Calculated properties

compound & symmetry & method & remark & highest zone-center phonon [cm⁻¹] \\
\hline
D024 Pd$_3$Zr & P6$_3$/mmc & r2SCAN & without LO-TO splitting & 212 \\
Ca$_2$O$_7$Ru$_2$ & Ima2 & r2SCAN & without LO-TO splitting & 820 \\
AlFeO$_6$Sr$_2$ & P4/mmm & r2SCAN+U & without LO-TO splitting & 635 \\
SrZn5 & P6/mmm & r2SCAN & without LO-TO splitting & 213 \\
Ba2PtSnO6 & R-3m & r2SCAN & has imaginary modes; without LO-TO splitting & 790 \\
Mo3Pd2N & P4132 & r2SCAN & without LO-TO splitting & 540 \\
Ba$_3$Fe$_2$O$_9$Pt & P6$_3$mc & r2SCAN+U & without LO-TO splitting & 684 \\
Ca$_3$F$_2$Sn & Cmcm & r2SCAN & without LO-TO splitting & 407 \\
Fe$_3$MnTe$_4$ & Cm & r2SCAN+U & without LO-TO splitting & 219 \\
BiCu$_2$F$_8$Na & I422 & r2SCAN & without LO-TO splitting & 505 \\
F$_7$Na$_2$NiV & Imma & r2SCAN+U & has imaginary modes; without LO-TO splitting & 586 \\
RbZn4(BO3)3 & P2/c & r2SCAN & without LO-TO splitting & 1403 \\